Computed values

DFT (LDA) predicts that a (10-10)-oriented wurtzite MgTe surface (thickness t = 4.0 Å) has an E_vac − E_VBM of 6.1 eV.
DFT (LDA) gives the (010) surface of GeSi2N4 (space group P21/m) (4.4 Å film) an E_vac − E_VBM of 6.1 eV.
DFT-r2SCAN gives a neutral O vacancy (site 4 of 5) in a sheet of Nb2O5 (28-atom cell) (remark: doubtful) an E_vac − E_VBM of 5.1 eV.
HSE06+D4 predicts that the (11-20) surface of Hg2ZnS2Se (space group P3m1) (6.2 Å film) has an E_vac − E_VBM of 6.2 eV.